{"compound": "ZrNbAl6", "space_group": "Amm2", "method": "HSE", "density of states within about 0.4 eV of the Fermi energy [states/eV per atom]": 0.433}
{"compound": "FeAg2", "space_group": "Pnma", "method": "r²SCAN", "density of states within about 0.4 eV of the Fermi energy [states/eV per atom]": 0.498, "near-EF spin polarization [%]": -52.64, "maximum site-projected spin moment [Bohr magnetons]": 2.965}
{"compound": "CaCdCu4O6", "space_group": "Pmm2", "system": "+1% biaxial strain in the (001) plane", "method": "revTPSS", "density of states within about 0.4 eV of the Fermi energy [states/eV per atom]": 0.296}
{"compound": "TiMoTaC3", "space_group": "C2", "method": "LDA", "density of states within about 0.4 eV of the Fermi energy [states/eV per atom]": 0.401}
{"compound": "ordered Al0.25Ga0.75SnS", "space_group": "Pm", "system": "external pressure of 1.5 GPa", "method": "rVV10", "remark": "doubtful: the cells may differ in a second way, such as a distortion that only some of them made, so their differences needn't come from the stated change", "density of states within about 0.4 eV of the Fermi energy [states/eV per atom]": 0.331}
{"compound": "Ru6Cd5P", "space_group": "Immm", "system": "at 5 GPa", "method": "r²SCAN", "density of states within about 0.4 eV of the Fermi energy [states/eV per atom]": 0.791, "near-EF spin polarization [%]": -19.23, "maximum site-projected spin moment [Bohr magnetons]": 1.126}
{"compound": "Ta4CrFe3", "space_group": "I4/mmm", "system": "ordering with I4/mmm symmetry, 50% of pairs unlike", "method": "r²SCAN", "density of states within about 0.4 eV of the Fermi energy [states/eV per atom]": 0.581, "near-EF spin polarization [%]": 37.35, "maximum site-projected spin moment [Bohr magnetons]": 1.626}
{"compound": "In7NAs3Bi3", "space_group": "R3m", "system": "on the lattice of In7NAs3Sb3", "method": "GGA-PBEsol", "density of states within about 0.4 eV of the Fermi energy [states/eV per atom]": 0.172}
{"compound": "PtSiGe", "space_group": "P42/mmc", "method": "TM", "density of states within about 0.4 eV of the Fermi energy [states/eV per atom]": 0.355}
{"compound": "NpMn2Si2", "space_group": "P4/mmm", "method": "r²SCAN", "density of states within about 0.4 eV of the Fermi energy [states/eV per atom]": 0.785, "near-EF spin polarization [%]": -9.12, "maximum site-projected spin moment [Bohr magnetons]": 3.546}
{"compound": "MnAl (manganese aluminum)", "space_group": "P4/mmm", "system": "collinear up-up-down state", "method": "PBEsol+SOC", "density of states within about 0.4 eV of the Fermi energy [states/eV per atom]": 0.764, "maximum site-projected spin moment [Bohr magnetons]": 2.590, "magnitude of the largest atomic orbital magnetic moment [Bohr magnetons]": 0.022, "E − E(FM start) [meV per Mn atom]": 105.3, "lab value": "MnAl (τ, P4/mmm): ordered moment 1.94 μB (for Mn)"}
{"compound": "ZnFeO2", "space_group": "Pmmm", "method": "EV93", "density of states within about 0.4 eV of the Fermi energy [states/eV per atom]": 0.477, "maximum site-projected spin moment [Bohr magnetons]": 3.486}
{"compound": "Ba2Ir3Pt", "space_group": "C2/m", "method": "r²SCAN", "density of states within about 0.4 eV of the Fermi energy [states/eV per atom]": 0.832}
{"compound": "Ta3ReS8", "space_group": "P-6m2", "method": "LDA", "density of states within about 0.4 eV of the Fermi energy [states/eV per atom]": 0.610}
{"compound": "HfPd6Al", "space_group": "Amm2", "method": "r2SCAN+SOC", "density of states within about 0.4 eV of the Fermi energy [states/eV per atom]": 0.436}
{"compound": "Mg4Hg2STe5", "space_group": "P3m1", "method": "GGA-PBEsol", "density of states within about 0.4 eV of the Fermi energy [states/eV per atom]": 0.310}
{"compound": "Pt5SSe4Te5", "space_group": "P3m1", "system": "+1% biaxial strain in the (0001) plane", "method": "rSCAN", "density of states within about 0.4 eV of the Fermi energy [states/eV per atom]": 0.339}
{"compound": "CaYSe2", "space_group": "Fd-3m", "method": "LDA", "density of states within about 0.4 eV of the Fermi energy [states/eV per atom]": 0.370}
{"compound": "FePtF6", "space_group": "P-31c", "method": "GGA-PBEsol", "density of states within about 0.4 eV of the Fermi energy [states/eV per atom]": 0.409, "near-EF spin polarization [%]": -95.60, "maximum site-projected spin moment [Bohr magnetons]": 3.693}
{"compound": "Ni2AgCuIn8", "space_group": "P422", "method": "GGA-PBEsol", "density of states within about 0.4 eV of the Fermi energy [states/eV per atom]": 0.441}
{"compound": "Ga5Al3Bi8", "space_group": "Amm2", "method": "BLYP", "density of states within about 0.4 eV of the Fermi energy [states/eV per atom]": 0.085}
{"compound": "Hf2IrPtCu2Al2", "space_group": "P4mm", "method": "GGA-PBEsol", "density of states within about 0.4 eV of the Fermi energy [states/eV per atom]": 0.408, "energy difference ΔE with respect to the P-4m2 ordered configuration [meV atom⁻¹]": 89.10}
{"compound": "PdF2", "space_group": "Pa-3", "method": "BEEF-vdW", "density of states within about 0.4 eV of the Fermi energy [states/eV per atom]": 0.825}
{"compound": "CrPt2Ag", "space_group": "P4/mmm", "method": "BEEF-vdW", "density of states within about 0.4 eV of the Fermi energy [states/eV per atom]": 0.679, "maximum site-projected spin moment [Bohr magnetons]": 2.533}
{"compound": "YLu2Sc3Pd6", "space_group": "Immm", "system": "+1% uniaxial strain along [001], other dimensions held", "method": "r²SCAN", "density of states within about 0.4 eV of the Fermi energy [states/eV per atom]": 0.603, "E(ε) − E(0) [meV atom⁻¹]": 0.960, "axial stress under uniaxial loading (tensile positive) [GPa]": 1.554}
{"compound": "HfNb6C2N5", "space_group": "Imm2", "system": "external pressure of 16 GPa", "method": "HSE", "density of states within about 0.4 eV of the Fermi energy [states/eV per atom]": 0.325}
{"compound": "Ge3Si2C", "space_group": "P3m1", "system": "external pressure of 2 GPa", "method": "GFN1-xTB (tight binding)", "density of states within about 0.4 eV of the Fermi energy [states/eV per atom]": 0.194}
{"compound": "Cu6Hf2ZrAs6", "space_group": "P-31m", "method": "r²SCAN", "density of states within about 0.4 eV of the Fermi energy [states/eV per atom]": 0.171}
{"compound": "Zr5Al3", "space_group": "I4/mcm", "system": "uniaxially strained by -2.25% along [001]", "method": "optB88-vdW", "remark": "doubtful: the average over energy may be far from the value at the Fermi level itself, and can even change the other way", "density of states within about 0.4 eV of the Fermi energy [states/eV per atom]": 1.131}
{"compound": "ordered Mo0.5W0.5Si2", "space_group": "P4/nmm", "method": "WC", "density of states within about 0.4 eV of the Fermi energy [states/eV per atom]": 0.110}
{"compound": "SrRuO3", "space_group": "Pnma", "method": "GGA-PBEsol", "density of states within about 0.4 eV of the Fermi energy [states/eV per atom]": 0.834}
{"compound": "Pb3GeHg2Te6", "space_group": "Cmmm", "method": "LDA", "density of states within about 0.4 eV of the Fermi energy [states/eV per atom]": 0.344}